Simulation summary

Q: What does rev-vdW-DF2 give for HCOOH(a) → CHOH(a) + O(a) on Ru(0001) precovered with 1.3 2,3-dimethylbutadiene/nm² (1.59 nm² cell, dmbd: 2,3-dimethylbutadiene)?
A: The d_TS(O-C), breaking bond is 1.78 Å, the magnitude of the imaginary frequency at the transition state in the rigid-slab approximation is 286 cm⁻¹, the net Bader charge of the adsorbate at the transition state is -0.71 e and the change in forward activation energy on including zero-point energy is -0.03 eV.